CaSn2ZnSe4 [P4mm] by SCAN → density of states within about 0.2 eV of the Fermi level 0.188 states/eV per atom
ordered Sn0.3Ge0.3Si0.4 [Imm2] by DFT (PBE) (remark: doubtful) → density of states within about 0.2 eV of the Fermi level 0.093 states/eV per atom
Co2PtPd [Cmmm] by DFT-LDA → density of states within about 0.2 eV of the Fermi level 1.282 states/eV per atom, mean Fermi velocity 3.050 10⁵ m/s, spin polarisation near the Fermi level -68.57 %, largest spin moment on one atom 1.843 μB
K2TaBiS6 [P4/mmm] by DFT-LDA → density of states within about 0.2 eV of the Fermi level 0.495 states/eV per atom
MoP [P-6m2], +1.6% uniaxial strain along [0001], other dimensions held by revPBE → density of states within about 0.2 eV of the Fermi level 0.383 states/eV per atom, mean Fermi velocity 6.312 10⁵ m/s
NiZnN2Cl2 [Amm2], at 6 GPa by r²SCAN+rVV10 (remark: doubtful: the average over energy may be far from the value at the Fermi level itself, and can even change the other way) → density of states within about 0.2 eV of the Fermi level 0.373 states/eV per atom
PtAl [P-6m2] by DFT (PBE) → density of states within about 0.2 eV of the Fermi level 0.268 states/eV per atom, mean Fermi velocity 9.176 10⁵ m/s
B2NP [P-3m1] by TPSS → density of states within about 0.2 eV of the Fermi level 0.281 states/eV per atom, mean Fermi velocity 9.852 10⁵ m/s
NbZrO4 [P-4m2] by TPSS → density of states within about 0.2 eV of the Fermi level 0.643 states/eV per atom
SnWS2Se2 [P2/m], at 2 GPa by DFT-LDA → density of states within about 0.2 eV of the Fermi level 0.423 states/eV per atom
LiP2VSe6 [C2] by DFT-LDA (remark: doubtful: the average over energy may be far from the value at the Fermi level itself, and can even change the other way) → density of states within about 0.2 eV of the Fermi level 0.550 states/eV per atom
B8 AlAs by PW91 → density of states within about 0.2 eV of the Fermi level 0.210 states/eV per atom, mean Fermi velocity 6.438 10⁵ m/s
Ca3In [Fm-3m], +1.5% biaxial strain in the (111) plane, other dimensions held by DFT (PBE) → density of states within about 0.2 eV of the Fermi level 0.660 states/eV per atom, mean Fermi velocity 4.540 10⁵ m/s, energy relative to the unstrained cell 3.249 meV/atom, mean in-plane stress, positive in tension 0.982 GPa
L11 PtCu by DFT (PBEsol) (remark: doubtful) → density of states within about 0.2 eV of the Fermi level 0.417 states/eV per atom
WN [P63/mmc] by DFT-LDA → density of states within about 0.2 eV of the Fermi level 0.383 states/eV per atom, mean Fermi velocity 8.360 10⁵ m/s
Ca2FeO3Cl, sheet, +1% biaxial strain in its plane by DFT (PBE) → density of states within about 0.2 eV of the Fermi level 0.321 states/eV per atom, spin polarisation near the Fermi level -69.22 %, largest spin moment on one atom 3.456 μB, mean in-plane stress, positive in tension 2.901 N/m